Simulation summary

MoF5(ads) → MoF4(ads) + F(ads) on Mo(110) at a B precoverage of 23.2 nm⁻² (surface cell area 1.12 nm²) was studied in r²SCAN+rVV10//rev-vdW-DF2 (remark: the same calculation in rev-vdW-DF2 missed its lab check on clean surfaces' barriers; the saddle has no imaginary mode on a rigid slab), where its ETS − E(gas-phase reactant) equals -2.12 eV and its change in transition-state energy from the clean surface, with both energies relative to the gas equals 2.32 eV.
the reaction N2H4* → 2 NH2* on Ru(0001) precovered with 0.6 cymene per nm² (1.59 nm² cell, cymene: p-cymene) was studied in rev-vdW-DF2 (remark: this method missed its lab check on clean surfaces' barriers; any barrier to entering the layer is left out), where its ETS − E(gas-phase reactant) equals -1.15 eV.